First-principles data

| Formula | Space group | Case | Theory | WF [eV] |
|---|---|---|---|---|
| orthorhombic CaPPt | No. 26 | (102) face, top layer Pt, then CaPt | r2SCAN meta-GGA | 3.74 |